Calculated properties

At the DD-PBE0 level, an O vacancy in amorphous InGaZnO4 (mean over sites) (remark: a learned potential made the glass; not checked against measurements; in r2SCAN it would probably ionise first at most sites; a larger cell would probably lower r2SCAN's barrier at most sites) shows a lowest single-step vacancy migration energy, charge state 0 of 1.73 eV. According to rev-vdW-DF2, the band of the Si-Si stretch of SiH3 bonded to Si (one mode per cell) at the reacting site after the step Si2H6(g) → Si2H5* + H* (at the two atoms of one dimer (bare Si and bare C)) on silicon (001) (clean, 2x1 reconstruction) (in-plane cell area of 2.4 nm²) (remark: the product may have lower forms) has a band position (harmonic approximation) of 408 cm⁻¹. According to a mean-field microkinetic model on RPBE//rev-vdW-DF2 (worse than guessing on published processes), two-step (AB) thermal ALD of Rh on single-crystal Rh(111), A = Rh(CH₂CHCH₂)(CO)₂, B = H₂ (doses: 10 Pa for 2 s then 100 Pa for 10 s, with 5 s purges) (remark: this model missed its lab check; the model has no sink for the precursor's carbon, so any that stays limits growth; no sign that the precursor is stable) has a highest temperature of the ALD window, scanned from 50 to 400 °C of 150 °C. According to harmonic transition-state theory on optB88-vdW//rev-vdW-DF2, the reaction HCOOH* → HCOO* + H* on Mo(110) precovered with 10.7 O per nm² (1.12 nm² cell) (remark: the same calculation in rev-vdW-DF2 missed its lab check on clean surfaces' barriers; the layer rearranges into a lower form than its reference; the layer has a lower arrangement that the search missed; counts from the reactant's rearranged layer; the top may be too high, as its layer is in a higher form than the reactant's) has a base-10 logarithm of the forward reaction rate constant in s⁻¹ at 200 °C of 3.6, a base-10 logarithm of the forward reaction rate constant in s⁻¹ at 300 °C of 5.2, a base-10 logarithm of the forward reaction rate constant in s⁻¹ at 400 °C of 6.4 and a log10(k_rev/s⁻¹) at 300 °C, per site at unit coverages of -4.9. At the RPBE on r2SCAN geometries level, the O recoil in SiO₂ (180-atom α-quartz-type supercell at 0 K, 14.3 eV transferred to a primary knock-on atom with 2 bonded Si neighbors, impulse tilted approx. 3° from [0001] and 68° from the direction toward one of them, O atom at forward distance 3.0 Å and perpendicular distance 1.2 Å, individual trajectory) (remark: not checked against measurements) shows a highest potential energy of any trajectory frame, referenced to the ideal crystal of 10.82 eV. At the HSE06 + transition-state theory with r2SCAN prefactors level, H at an interstitial site in amorphous In-Ga-Zn oxide (In:Ga:Zn = 3:1:2 at. ratio) (mean over samples) (remark: a learned potential made the glass; the activation energy is too high, to judge by measurements) shows a log10 of the defect diffusion coefficient in cm²/s at 100 °C, with the Fermi level at the CBM and trapping at charge -1 of -18.0, a log10 of the defect diffusion coefficient in cm²/s at 200 °C, with the Fermi level at the CBM and trapping at charge -1 of -14.5, a log10 of the defect diffusion coefficient in cm²/s at 300 °C, with the Fermi level at the CBM and trapping at charge -1 of -12.2 and a log10 of the defect diffusion coefficient in cm²/s at 400 °C, with the Fermi level at the CBM and trapping at charge -1 of -10.6. According to harmonic transition-state theory on r2SCAN+rVV10//rev-vdW-DF2, the surface reaction CH₃C(CH₂)OH_ads → CH₃C(CH)OH_ads + H_ads on single-crystal Ru(101̄5) (remark: the same calculation in rev-vdW-DF2 missed its lab check on barriers) has a base-10 logarithm of the forward reaction rate constant in s⁻¹ at 200 °C of 8.9, a base-10 logarithm of the forward reaction rate constant in s⁻¹ at 300 °C of 9.6, a base-10 logarithm of the forward reaction rate constant in s⁻¹ at 400 °C of 10.0, a log10(k_rev/s⁻¹) at 300 °C, per site at unit coverages of 6.6 and a log10 of the reactive sticking probability at 300 °C of 0.0. According to ωB97M-V//ωB97X-D3(BJ), the gas-phase dissociative electron attachment e⁻ + AlCl(NEt2) → Al(NEt2) + Cl⁻ (remark: not checked against measurements) has a thermochemical onset at 0 K of -0.38 eV. According to r2SCAN+rVV10, the reaction OH* + iPrOH → OiPr* + H2O (iPrOH = isopropanol) on a-HfO₂ with an OH site density of 6.7 sites/nm² (A = 1.19 nm² per cell) (remark: not checked against measurements; one patch of a glass that a learned potential made) has an adsorbed-product state energy with respect to the isolated reactants of -1.10 eV, a ΔEr for non-interacting reactants going to non-interacting products of -0.10 eV and an energy cost of desorbing the volatile by-product of 1.00 eV. At the harmonic transition-state theory on rev-vdW-DF2 level, the reaction Ti(Cp)* + H* → Ti* + CpH* on Al-terminated Al3Ti(110) (remark: this method missed its lab check on barriers; the saddle is only one stage's, and another may be higher; DFT didn't follow the whole path) shows a log10 k_fwd (s⁻¹ per site, unit coverages) at 200 °C of -18.7, a log10 k_fwd (s⁻¹ per site, unit coverages) at 300 °C of -13.3, a log10 k_fwd (s⁻¹ per site, unit coverages) at 400 °C of -9.5 and a log10(k_rev/s⁻¹) at 300 °C, per site at unit coverages of 6.5. According to rev-vdW-DF2, the reaction CH3CH2CH2CH3* → CH3CH2CH2CH2* + H* on Ni(111) has a breaking C-H bond distance at the TS of 1.62 Å, a TS imaginary mode frequency with a frozen slab (absolute value) of 855 cm⁻¹, a net Bader charge of the adsorbate at the transition state of -0.12 e and a ZPE correction to Ea,fwd of -0.15 eV. According to B3LYP-D4/C-PCM, Y(OH)F(H₂O)-OY(OH)₂(H₂O) in an aqueous medium (before any attack on the bond shown by the dash, its lowest tautomer has a proton moved) has an internuclear distance of the scissile Y–O bond to the leaving group of 2.242 Å. According to ωB97M-V//ωB97X-D3(BJ), the gas-phase dissociation TaCl4(NEtMe)⁻ → TaCl3(NEtMe) + Cl⁻ (remark: not checked against measurements) has a dissociation energy (T = 0 K) of 2.24 eV. At the DFT-PBEsol level, diffusion of the N self-interstitial along the (10-12) twin boundary in WC-type TaN (remark: not checked against measurements) shows an energy of the defect at the boundary minus that of the same defect in bulk TaN of -5.37 eV. At the r2SCAN+rVV10//rev-vdW-DF2 level, the reaction Ti(N(CH3)2)3Cp(g) + 2 SiH3N(CH3)2(g) → TiSi2(s) + 5 CH3NCH2(g) + 5/2 C2H4(g) + 3 H2(g) (remark: this method missed its lab check, putting depositions too far uphill) shows a reaction energy (electronic) of 7.58 eV, a reaction Gibbs energy at 200 °C with all gaseous species at partial pressures of 1 bar of 1.74 eV, a reaction Gibbs energy at 300 °C with all gaseous species at partial pressures of 1 bar of 0.66 eV and a reaction Gibbs energy at 400 °C with all gaseous species at partial pressures of 1 bar of -0.42 eV. According to harmonic transition-state theory on rev-vdW-DF2, the reaction Mo(N(CH3)2)4* + H* → Mo(N(CH3)2)3* + HN(CH3)2* on Mo/N-terminated β-Mo2N(001) (remark: this method missed its lab check on barriers; a lower path, on which other bonds change too, may exist) has a log10 k_fwd (s⁻¹ per site, unit coverages) at 200 °C of 0.7, a log10 k_fwd (s⁻¹ per site, unit coverages) at 300 °C of 3.0, a log10 k_fwd (s⁻¹ per site, unit coverages) at 400 °C of 4.6 and a log10(k_rev/s⁻¹) at 300 °C, per site at unit coverages of -8.7.